Calculated properties

B3LYP-D4/C-PCM with no outer waters run on [TiF2(OH)2(H2O)2]⁻ dissolved in water, distorted octahedral, doublet finished: maximum harmonic frequency ω_max = 3839 cm^-1
B3LYP-D4/C-PCM with no outer waters run on aqueous [VF4(OH)(H2O)]⁻, octahedral, doublet finished: maximum harmonic frequency ω_max = 3830 cm^-1
B3LYP-D4/C-PCM with no outer waters run on [Hg(C2H7NO)(OH)]⁺(aq), distorted T-shaped, singlet, ligand bound by 1 alcohol OH and 1 amine N, protonated at coordinated alcohol O; ligand, in any protonation state: ethanolamine finished: maximum harmonic frequency ω_max = 3792 cm^-1
B3LYP-D4/C-PCM with no outer waters run on [Y(NO3)(OH)(H2O)5]⁺(aq), distorted dodecahedral, singlet, ligand bound by 2 O; ligand, in any protonation state: nitrate finished: maximum harmonic frequency ω_max = 3836 cm^-1